Calculated properties

| compound | symmetry | functional | lowest optical phonon frequency at Γ (imaginary shown as negative) [cm^-1] |
|---|---|---|---|
| AlPdAu6 | I4/mmm | EAM (force field) | 56.05 |